Computed values

According to r2SCAN with half a core hole, an O atom (neighbours Ga at 1.85 Å (which has 4 O), Ga at 1.86 Å (4 O), In at 2.13 Å (4 O); 2.95 Å from the defect) at an O vacancy (charge 0; the missing O was bonded to 3 In and 1 Ga; nearest metals In at 1.5 Å, In at 2.1 Å, Ga at 2.5 Å, In at 2.8 Å and Ga at 3.5 Å) in amorphous InGaZnO4 (1 eV broadening, energy scale calibrated to ZnO's measured peak) (remark: such values missed their lab check; a learned potential made the glass) has an onset of the O K-edge absorption (where the cross-section reaches 0.25 Mb) of 532.27 eV, a centroid of the O K-edge absorption (over 528 to 548 eV) of 539.15 eV, a peak energy of the O K-edge absorption (1st of 4 peaks) of 534.6 eV, a peak energy of the O K-edge absorption (2nd of 4 peaks) of 537.6 eV, a peak energy of the O K-edge absorption (3rd of 4 peaks) of 542.0 eV and a peak energy of the O K-edge absorption (4th of 4 peaks) of 546.0 eV.